Simulation summary

Calculations on Cd5SSe2Te2 (space group I4mm) with r2SCAN meta-GGA yield a formation energy of -0.53 eV/atom.